First-principles data

Interstitial Co (Co_i) in 4H-silicon carbide [P63mc, #186] (spin-polarized, total moment 2 μB at charge state +1 and 1 μB at charge state 0, not the lowest-energy structure but a metastable one at charge state +1) was studied in DFT-HSE06 (remark: one charge is never the lowest (negative U); such values missed their lab check), where its E(q = +1, Req of q = 0) − E(q = +1, Req of q = +1) equals 0.47 eV, its Huang–Rhys factor in charge state +1, starting from the geometry of charge state 0 equals 12, its effective phonon energy at charge +1, +1/0 configuration coordinate equals 32 meV, its E(q = 0, Req of q = +1) − E(q = 0, Req of q = 0) equals 0.46 eV, its Huang–Rhys factor in charge state 0, starting from the geometry of charge state +1 equals 12 and its effective phonon energy at charge 0, +1/0 configuration coordinate equals 32 meV. The Zn-B pair (ZnSi–BSi) in silicon (spin magnetic moments of 0 and 1 μB in charge states -1 and -2, respectively) was studied in DFT-r2SCAN (remark: the pair isn't bound at some charges; such values missed their lab check), where its E(q = -1, Req of q = -2) − E(q = -1, Req of q = -1) equals 0.16 eV, its Huang–Rhys factor in charge state -1, starting from the geometry of charge state -2 equals 13, its effective phonon energy at charge -1, -1/-2 configuration coordinate equals 13 meV, its E(q = -2, Req of q = -1) − E(q = -2, Req of q = -2) equals 0.23 eV, its Huang–Rhys factor in charge state -2, starting from the geometry of charge state -1 equals 13 and its effective phonon energy at charge -2, -1/-2 configuration coordinate equals 18 meV. Os on Si's site in α-quartz SiO2 [P3221] (net spin 2 μB at charge 0 and 3 μB at charge -1, in a metastable form at charge 0) was studied in DFT-HSE06 (remark: a lower electronic state was found; such values missed their lab check), where its E(q = 0, Req of q = -1) − E(q = 0, Req of q = 0) equals 1.40 eV, its Huang–Rhys factor in charge state 0, starting from the geometry of charge state -1 equals 37, its effective phonon energy at charge 0, 0/-1 configuration coordinate equals 31 meV, its E(q = -1, Req of q = 0) − E(q = -1, Req of q = -1) equals 1.41 eV, its Huang–Rhys factor in charge state -1, starting from the geometry of charge state 0 equals 35 and its effective phonon energy at charge -1, 0/-1 configuration coordinate equals 33 meV. Within HISS, Lu on Hf's site in monoclinic HfO2 [P21/c] (net spin 2 μB at charge +1 and 1 μB at charge 0) (remark: the same atoms are lower as another defect; from an extrapolated curve; such values missed their lab check) is found to have an E(q = +1, Req of q = 0) − E(q = +1, Req of q = +1) of 1.27 eV and a Huang–Rhys factor in charge state +1, starting from the geometry of charge state 0 of 40.